{"formula": "Mn6NiBi2", "sg": "P-62m", "xc": "PBEsol", "remark": "doubtful", "spin polarisation near the Fermi level [%]": 20.79}
{"formula": "ScTi4Ga5", "sg": "P4/mmm", "xc": "PBEsol", "spin polarisation near the Fermi level [%]": 6.29, "largest spin moment on one atom [μB]": 0.305}
{"formula": "WRe2S4Se2", "sg": "P-6m2", "xc": "r2SCAN+D3(BJ)", "remark": "doubtful", "spin polarisation near the Fermi level [%]": 46.78, "largest spin moment on one atom [μB]": 0.594}
{"formula": "CsMnF6", "sg": "R-3m", "xc": "PBEsol", "spin polarisation near the Fermi level [%]": 100, "largest spin moment on one atom [μB]": 1.624}